Calculated properties

Calculations on BaSn₂PAs (P4mm) with PBEsol yield a formation energy per atom of -0.26 eV atom⁻¹.
Calculations on Al5P4As (R3m) with LDA yield a formation energy per atom of -0.59 eV atom⁻¹.